Computed values

compound & space group & case & method & remark & result \\
\hline
a free-standing (-111) film of 6 cation layers cut from monoclinic (P21/c) HfO2 & - & 2×1 cell, bare, doped with 2 Y for Hf and 1 O vacancy per 87 Å² cell, dopants in the outermost cation layer & r2SCAN+rVV10 & not checked against measurements & mean Y ECoN 5.45; average length of the bonds formed by yttrium 2.253 Å; mean Bader charge q_B of yttrium 2.25 e; smallest yttrium–yttrium spacing 3.90 Å; d_min(Y–V_O) 2.17 Å; average bond vector change in regions remote from the dopants 0.01 Å \\
Ge–O bond cleavage in Ge(OH)3-OGe(OH)3 (a cluster model of GeO2) by OH⁻ in aqueous solution & - & 2 additional explicit water molecules, 1 M etchant, associative mechanism & r2SCAN-D4/SMD//B3LYP-D4 & this method missed its lab check & ΔG of the reactant complex vs. separated reactants (25 °C) -45.4 kJ mol⁻¹; ΔG at 25 °C from the separated reactants to the first transition state (Ge–O bond formation with hydrogen transfer) -31.8 kJ mol⁻¹; Gibbs free energy change for forming the intermediate adduct from the separated reactants at 25 °C -49.1 kJ mol⁻¹; ΔG_TS2 relative to the free reactants (Ge-O breaking, T = 25 °C) -18.4 kJ mol⁻¹; relative Gibbs energy of the post-reaction complex (25 °C, separated reactants as zero) -39.2 kJ mol⁻¹ \\
alpha-quartz silica & No. 154 & pair made of a Zr substitutional on Si and an O self-interstitial (Zr_Si–O_i), charge +1, spin 1/2, about C1 symmetry, nucleus: Si with 4 O at 1.60 to 1.62 Å, 3.61 Å from the atom with the most spin & DD-PBE0 on HSE06 geometries & the isotropic part lacks core polarization & ²⁹Si isotropic hf coupling (A_xx + A_yy + A_zz)/3 0.70 MHz; b(²⁹Si) (A∥ = a + 2b) -0.30 MHz \\
4H-silicon carbide & No. 186 & Al substitutional on C (Al_C), 4H polytype, charge -1, on the C site with 4 Si at 1.89 Å, atom: Al with 4 Si at 2.17 to 2.18 Å, part of the defect & PBEsol ΔSCF on r2SCAN geometries & such values missed their lab check, which had only other elements; metastable, as the same atoms form a lower defect & Al 2p core-level shift with respect to Al_Si in the -1 charge state -2.76 eV \\
the reaction CCHCHCCCHCHC* → CHCHCCCHCHC* + C* on Ir(100) & - & - & RPBE//rev-vdW-DF2 & - & forward activation barrier from the adsorbed reactant 1.39 eV \\
cadmium telluride (CdTe) & - & Ga substitutional on Cd (Ga_Cd) & r2SCAN+rVV10 & this charge state isn't settled & d_min(Ga–Te), q = 0 2.80 Å; off-center distance of the Ga dopant, charge state 0 0.11 Å \\
interstitial hydrogen close to the interface of a HfO2/SiO2 bilayer on (001)-oriented Si0.75Ge0.25 biaxially strained to the Si lattice constant & - & 3.7 Å into the Si0.75Ge0.25 from interface 1, the upper (001) face of Si0.75Ge0.25 against SiO2, bonded to 2 Si at charge +1, bonded to 1 Si at charge -1 & r2SCAN & one site in one model; shallow levels aren't counted & lowest-energy charge state with the Fermi level at the Si0.75Ge0.25 valence band edge 1 e; q (E_F at Si0.75Ge0.25 CBM) -1 e \\
zinc-blende GaSb & F-43m & Mn on Ga's site, charge -1, 5 unpaired electrons, no free-carrier scattering, 1e20 defects/cm³ & PBEsol (partly with r2SCAN force constants) + T-matrix and Boltzmann transport & the same calculation in r2SCAN missed its lab check on dopants that give free carriers; the defect's scattering is probably a little low; leaves out scattering by the defect's spin or reorientation; the host's gap nearly or wholly closes in this functional & average phonon-defect scattering rate at 0.5 THz 0.14 ns⁻¹; average phonon-defect scattering rate at 1 THz 5.6 ns⁻¹; average phonon-defect scattering rate at 1.5 THz 45 ns⁻¹; average phonon-defect scattering rate at 2 THz 33 ns⁻¹; average phonon-defect scattering rate at 3 THz 4.2 ns⁻¹ \\
amorphous SiO2 with one OH group to six Si, containing one interstitial Ir atom & - & total cell charge -1, mean over cells of the lowest-energy site & r2SCAN & this method missed its lab check; the glass is a bond-switching model & nearest-neighbor distance of Ir 1.53 Å \\
amorphous Ga-Zn oxide (Ga:Zn = 1:1) & - & O atom (neighbours Ga at 1.87 Å (which has 3 O), Zn at 1.91 Å (4 O), Zn at 1.96 Å (4 O); 2.74 Å from the defect) at an O vacancy holding one H (charge -1; as H on metal; the missing O was bonded to 2 Ga and 1 Zn; nearest metals Zn at 1.7 Å, Ga at 1.7 Å, Ga at 2.1 Å, Zn at 3.4 Å and Ga at 3.5 Å) & r2SCAN & not checked against measurements; a learned potential made the glass; metals trap two of the electrons; without the cell's charged background, about 0.2 eV higher per unit of positive charge; with the core hole its sign may differ & initial-state oxygen 1s core-electron binding energy minus its mean value in the film without defects -0.64 eV; change in the atom's initial-state O 1s binding energy on introducing the defect -0.36 eV \\
amorphous oxide with a metal composition of In:Ga:Zn = 3:1:1 & - & O atom (bonded to 3 In; to 4 In without the defect; 3.63 Å from the defect) at interstitial H (charge -1; as a hydroxyl; nearest metals Ga at 2.6 Å, Ga at 2.7 Å, In at 2.7 Å, In at 2.8 Å and In at 3.2 Å) & LAK on r2SCAN geometries & such values missed their lab check; a learned potential made the glass; metals trap two of the electrons, and in HSE06 such forms are almost never as stable as charge +1 & ¹⁷O C_Q 3.27 MHz \\
MgZn3Se4 & P-43m & Pd on Zn's site, an ordered alloy & HSE06 & - & d_min(Pd–Se), q = +1 2.47 Å; off-center distance of the Pd dopant, charge state +1 0.01 Å; d_min(Pd–Se), q = 0 2.49 Å; off-center distance of the Pd dopant, charge state 0 0.15 Å; d_min(Pd–Se), q = -1 2.50 Å; off-center distance of the Pd dopant, charge state -1 0.15 Å \\
molybdenum disilicide (MoSi2) & No. 139 & vacancy-mediated La diffusion, at a Si lattice site with a paired Si vacancy, rich limits bounded by the pure elements or by spontaneously forming vacancies, no competing compounds included & optB86b-vdW on r2SCAN geometries & the same calculation in r2SCAN missed its lab check; may not be converged with the cell's size; diffusion in real samples may be far faster & activation energy of diffusion with equilibrium vacancies, Mo-rich 1.14 eV; activation energy of diffusion with equilibrium vacancies, Si-rich 1.82 eV \\
zinc blende AlN co-doped with 8.33% Be and 8.33% Si on the cation sites & - & 0 GPa, Al40Be4Si4N48 quasirandom supercell, single configuration & r2SCAN+rVV10 & not checked against measurements & a lattice parameter 4.319 Å \\
monoclinic gallium oxide & - & pair made of a Be substitutional on Ga and an In substitutional on Ga (Be_Ga–In_Ga), charge 0, spin 1/2, on the Ga site with 4 O at a mean 1.84 Å and the Ga site with 6 O at a mean 2.00 Å, about C1 symmetry, nucleus: O with 1 Be at 1.61 Å and 2 Ga at 1.83 to 1.94 Å, 2.55 Å from the atom with the most spin & r2SCAN on HSE06 geometries & - & ¹⁷O quadrupolar coupling constant C_Q 4.43 MHz; N↑ − N↓ in the atom's Voronoi cell 0.091 electrons \\
ferroelectric orthorhombic hafnium oxide & - & pair made of a Ti substitutional on Hf and H at an interstitial site (Ti_Hf–H_i), charge +2, spin 1/2, about C1 symmetry, nucleus: O with 3 Hf at 2.01 to 2.20 Å, 4.97 Å from the atom with the most spin & r2SCAN on HSE06 geometries & the electron may be partly the host's own & ¹⁷O quadrupolar coupling constant C_Q 1.69 MHz; N↑ − N↓ in the atom's Voronoi cell 0.025 electrons \\